formula & case & theory & remark & result \\
\hline
amorphous In-Ga-Zn-O (In:Ga:Zn = 1:3:6) & O atom (of those within 4 Å) whose 1s level changes most at an O vacancy (charge +2) & r2SCAN with a full core hole & such values missed their lab check; a learned potential made the glass; some sites aren't minima in HSE06; most sites include a lasting rearrangement of the glass & average O K-edge XAS onset for the 3 atoms with 1 Ga and 2 Zn nearest neighbors (σ$_{abs}$ = 0.25 Mb, 1 eV broadening, calibrated against the measured peak of ZnO) 531.90 eV; average O K-edge XAS onset for the 6 atoms with 1 Ga and 3 Zn nearest neighbors (σ$_{abs}$ = 0.25 Mb, 1 eV broadening, calibrated against the measured peak of ZnO) 532.39 eV; mean O K-edge NEXAFS onset of the 4 sites having 1 In, 1 Ga and 1 Zn as bonded neighbours (threshold of 0.25 Mb, spectra broadened by 1 eV and calibrated to the experimental peak of ZnO) 531.67 eV; mean O K-edge NEXAFS onset of the 7 sites having 1 In, 1 Ga and 2 Zn as bonded neighbours (threshold of 0.25 Mb, spectra broadened by 1 eV and calibrated to the experimental peak of ZnO) 532.30 eV; average O K-edge XAS onset for the 3 atoms with 1 In and 3 Zn nearest neighbors (σ$_{abs}$ = 0.25 Mb, 1 eV broadening, calibrated against the measured peak of ZnO) 531.79 eV; mean O K-edge absorption onset over the 3 sites bonded to 4 Zn (cross-section threshold 0.25 Mb, 1 eV broadening, calibrated to the measured ZnO peak) 532.13 eV \\
amorphous In$_2$O$_3$ & O atom (neighbours In at 2.07 Å (which has 6 O), In at 2.16 Å (6 O), In at 2.19 Å (6 O), In at 2.28 Å (7 O)), pristine structure from quench run 6, 1 eV line broadening, absolute energy scale set by the measured peak of ZnO & LAK with a full core hole on r2SCAN geometries & such values missed their lab check; a learned potential made the glass & O K-edge absorption onset at a cross section of 0.25 Mb 532.05 eV; O K-edge absorption centroid position in the 528–548 eV window 538.27 eV; O K-edge XANES peak energy (peak 1 of 2) 533.8 eV; O K-edge absorption peak energy (2nd of 2 peaks) 539.2 eV \\
a-GaZnO (Ga:Zn = 1:1) & O atom (neighbours Ga at 1.86 Å (which has 4 O), Ga at 1.87 Å (4 O), Zn at 1.99 Å (4 O)), defect-free, quenched sample 8, rearranged to a lower-energy structure, broadened by 1 eV, energy axis aligned to the experimental ZnO peak & LAK with a full core hole on r2SCAN geometries & such values missed their lab check; a learned potential made the glass & O K-edge absorption onset at a cross section of 0.25 Mb 532.63 eV; O K-edge absorption centroid position in the 528–548 eV window 538.76 eV; O K-edge XANES peak energy (peak 1 of 3) 534.1 eV; O K-edge absorption peak energy (2nd of 3 peaks) 537.0 eV; O K-edge XANES peak position (peak 3 of 3) 546.9 eV \\
amorphous In-Zn oxide (In:Zn = 2:1) & O atom (of a hydroxyl; neighbours In at 2.23 Å (which has 5 O), In at 2.25 Å (5 O), In at 2.29 Å (6 O); H at 0.993 Å; 0.99 Å from the defect) at interstitial H (charge +1; as a hydroxyl; nearest metals Zn at 2.3 Å, In at 2.6 Å, In at 2.7 Å, In at 2.8 Å and In at 3.0 Å), 1 eV broadening, energy scale calibrated to ZnO's measured peak & r2SCAN with a full core hole & such values missed their lab check; a learned potential made the glass & O K-edge absorption onset at a cross section of 0.25 Mb 533.33 eV; O K-edge absorption centroid position in the 528–548 eV window 539.42 eV; O K-edge XANES peak energy (peak 1 of 2) 536.3 eV; O K-edge absorption peak energy (2nd of 2 peaks) 539.2 eV \\
amorphous In-Ga-Zn-O (In:Ga:Zn = 4:2:3) & O atom (neighbours Ga at 1.93 Å (which has 3 O), Zn at 2.06 Å (5 O), In at 2.11 Å (6 O), In at 2.30 Å (6 O); 3.07 Å from the defect) at an O vacancy (charge 0; the missing O was bonded to 1 In, 1 Ga and 1 Zn; nearest metals Ga at 1.7 Å, Zn at 1.9 Å, In at 2.4 Å, Zn at 3.0 Å and Zn at 3.5 Å), 1 eV line broadening, absolute energy scale set by the measured peak of ZnO & r2SCAN with a full core hole & such values missed their lab check; a learned potential made the glass & O K-edge absorption onset at a cross section of 0.25 Mb 532.02 eV; O K-edge absorption centroid position in the 528–548 eV window 538.57 eV; O K-edge XANES peak energy (peak 1 of 2) 533.7 eV; O K-edge absorption peak energy (2nd of 2 peaks) 538.2 eV \\
amorphous In-Ga-Zn-O (In:Ga:Zn = 10:1:1) & O atom (neighbours Ga at 2.00 Å (which has 5 O), In at 2.09 Å (5 O), In at 2.15 Å (5 O), In at 2.36 Å (6 O)), pristine structure from quench run 6, 1 eV line broadening, absolute energy scale set by the measured peak of ZnO & LAK with a full core hole on r2SCAN geometries & such values missed their lab check; a learned potential made the glass & O K-edge absorption onset at a cross section of 0.25 Mb 531.43 eV; O K-edge absorption centroid position in the 528–548 eV window 538.49 eV; O K-edge XANES peak energy (peak 1 of 2) 533.6 eV; O K-edge absorption peak energy (2nd of 2 peaks) 538.7 eV \\
a-InGaO (In:Ga = 2:1) & O atom (neighbours Ga at 1.98 Å (which has 5 O), In at 2.08 Å (5 O), In at 2.16 Å (6 O)), pristine structure from quench run 4, 1 eV line broadening, absolute energy scale set by the measured peak of ZnO & r2SCAN with a full core hole & such values missed their lab check; a learned potential made the glass & O K-edge absorption onset at a cross section of 0.25 Mb 531.69 eV; O K-edge absorption centroid position in the 528–548 eV window 538.39 eV; O K-edge XANES peak energy (peak 1 of 2) 534.1 eV; O K-edge absorption peak energy (2nd of 2 peaks) 539.2 eV \\
a-GaZnO (Ga:Zn = 2:1) & O atom (neighbours Ga at 1.88 Å (which has 4 O), Ga at 1.88 Å (4 O), Ga at 2.03 Å (5 O); 3.34 Å from the defect) at an O vacancy (charge 0; the missing O was bonded to 2 Ga and 2 Zn; nearest metals Zn at 2.1 Å, Ga at 2.2 Å, Ga at 2.2 Å, Zn at 2.3 Å and Ga at 3.5 Å), 1 eV line broadening, absolute energy scale set by the measured peak of ZnO & LAK with a full core hole on r2SCAN geometries & such values missed their lab check; a learned potential made the glass & O K-edge absorption onset at a cross section of 0.25 Mb 532.35 eV; O K-edge absorption centroid position in the 528–548 eV window 538.67 eV; O K-edge XANES peak energy (peak 1 of 2) 534.1 eV; O K-edge absorption peak energy (2nd of 2 peaks) 539.9 eV \\
amorphous In-Ga-Zn-O (In:Ga:Zn = 3:2:1) & O atom (neighbours Ga at 1.91 Å (which has 5 O), In at 2.10 Å (6 O), In at 2.18 Å (6 O), In at 2.20 Å (6 O)), pristine structure from quench run 5, 1 eV line broadening, absolute energy scale set by the measured peak of ZnO & r2SCAN with a full core hole & such values missed their lab check; a learned potential made the glass & O K-edge absorption onset at a cross section of 0.25 Mb 532.24 eV; O K-edge absorption centroid position in the 528–548 eV window 539.01 eV; O K-edge XANES peak energy (peak 1 of 3) 534.2 eV; O K-edge absorption peak energy (2nd of 3 peaks) 539.2 eV; O K-edge XANES peak position (peak 3 of 3) 542.5 eV \\
a-InGaO (In:Ga = 1:5) & O atom (neighbours Ga at 1.84 Å (which has 4 O), Ga at 1.89 Å (4 O), Ga at 1.95 Å (5 O); 2.71 Å from the defect) at an O vacancy (charge 0; the missing O was bonded to 3 Ga; nearest metals Ga at 1.5 Å, Ga at 1.8 Å, Ga at 2.4 Å, Ga at 2.9 Å and In at 3.6 Å), 1 eV line broadening, absolute energy scale set by the measured peak of ZnO & LAK with a full core hole on r2SCAN geometries & such values missed their lab check; a learned potential made the glass & O K-edge absorption onset at a cross section of 0.25 Mb 533.03 eV; O K-edge absorption centroid position in the 528–548 eV window 538.74 eV; photon energy hν of the single maximum in the O K-edge photoabsorption cross-section 534.6 eV \\
amorphous In-Ga oxide (In:Ga = 3:1) & O atom (neighbours In at 2.05 Å (which has 5 O), In at 2.06 Å (5 O), In at 2.10 Å (6 O)), defect-free, quenched sample 7, 1 eV broadening, energy scale calibrated to ZnO's measured peak & LAK with a full core hole on r2SCAN geometries & such values missed their lab check; a learned potential made the glass & O K-edge absorption onset at a cross section of 0.25 Mb 531.17 eV; O K-edge absorption centroid position in the 528–548 eV window 538.38 eV; O K-edge XANES peak energy (peak 1 of 3) 533.0 eV; O K-edge absorption peak energy (2nd of 3 peaks) 540.7 eV; O K-edge XANES peak position (peak 3 of 3) 545.3 eV \\
amorphous Ga$_2$O$_3$ & O atom (neighbours Ga at 1.80 Å (which has 4 O), Ga at 1.83 Å (4 O), Ga at 1.92 Å (5 O)), pristine structure from quench run 5, 1 eV line broadening, absolute energy scale set by the measured peak of ZnO & r2SCAN with half a core hole & such values missed their lab check; a learned potential made the glass & O K-edge absorption onset at a cross section of 0.25 Mb 533.10 eV; O K-edge absorption centroid position in the 528–548 eV window 539.70 eV; O K-edge XANES peak energy (peak 1 of 3) 535.4 eV; O K-edge absorption peak energy (2nd of 3 peaks) 539.9 eV; O K-edge XANES peak position (peak 3 of 3) 543.3 eV \\
amorphous In-Ga-Zn-O (In:Ga:Zn = 3:1:2) & O atom (neighbours Zn at 1.91 Å (which has 4 O), Zn at 1.92 Å (4 O), In at 2.07 Å (5 O)), pristine structure from quench run 5, 1 eV line broadening, absolute energy scale set by the measured peak of ZnO & LAK with a full core hole on r2SCAN geometries & such values missed their lab check; a learned potential made the glass & O K-edge absorption onset at a cross section of 0.25 Mb 531.47 eV; O K-edge absorption centroid position in the 528–548 eV window 538.36 eV; O K-edge XANES peak energy (peak 1 of 2) 536.4 eV; O K-edge absorption peak energy (2nd of 2 peaks) 539.4 eV \\
amorphous InGaZnO4 of low density (5.53 g/cm³) & O atom (neighbours Ga at 1.85 Å (which has 5 O), Ga at 1.87 Å (4 O), In at 2.19 Å (5 O)), defect-free, quenched sample 5, 1 eV broadening, energy scale calibrated to ZnO's measured peak & LAK with a full core hole on r2SCAN geometries & such values missed their lab check; a learned potential made the glass & O K-edge absorption onset at a cross section of 0.25 Mb 531.88 eV; O K-edge absorption centroid position in the 528–548 eV window 538.88 eV; O K-edge XANES peak energy (peak 1 of 4) 534.1 eV; O K-edge absorption peak energy (2nd of 4 peaks) 537.2 eV; O K-edge XANES peak position (peak 3 of 4) 541.8 eV; E$_{peak}$ (O K-edge XAS, peak 4 of 4) 544.7 eV \\
amorphous In-Ga-Zn-O (In:Ga:Zn = 5:1:3) & O atom (neighbours Ga at 1.87 Å (which has 4 O), Zn at 1.96 Å (4 O), Zn at 2.04 Å (5 O), Zn at 2.08 Å (4 O)), pristine structure from quench run 5, 1 eV line broadening, absolute energy scale set by the measured peak of ZnO & LAK with a full core hole on r2SCAN geometries & such values missed their lab check; a learned potential made the glass & O K-edge absorption onset at a cross section of 0.25 Mb 532.60 eV; O K-edge absorption centroid position in the 528–548 eV window 538.59 eV; O K-edge XANES peak energy (peak 1 of 2) 534.9 eV; O K-edge absorption peak energy (2nd of 2 peaks) 545.1 eV \\
a-InGaO (In:Ga = 1:1) & O atom (of those within 4 Å) whose 1s level changes most at an O vacancy (charge 0) & LAK with a full core hole on r2SCAN geometries & such values missed their lab check; a learned potential made the glass; some sites may ionize in a larger cell; some sites aren't minima in HSE06; some sites include a lasting rearrangement of the glass & average O K-edge XAS onset for the 3 atoms with 2 In and 2 Ga nearest neighbors (σ$_{abs}$ = 0.25 Mb, 1 eV broadening, calibrated against the measured peak of ZnO) 531.46 eV; mean O K-edge absorption onset over the 3 sites bonded to 3 In (cross-section threshold 0.25 Mb, 1 eV broadening, calibrated to the measured ZnO peak) 531.34 eV; average O K-edge XAS onset for the 3 atoms with 3 In and 1 Ga nearest neighbors (σ$_{abs}$ = 0.25 Mb, 1 eV broadening, calibrated against the measured peak of ZnO) 531.53 eV; average O K-edge XAS onset for the 5 atoms with 1 In and 2 Ga nearest neighbors (σ$_{abs}$ = 0.25 Mb, 1 eV broadening, calibrated against the measured peak of ZnO) 532.12 eV; centroid of the O K-edge X-ray absorption spectrum between 528 and 548 eV, broadened by 1 eV, aligned to the experimental peak of ZnO and averaged over 32 sites 538.50 eV; center of gravity of the O K-edge absorption spectrum between 528 and 548 eV (broadened by 1 eV, calibrated against the measured peak of ZnO, lowest of 32 sites) 537.92 eV \\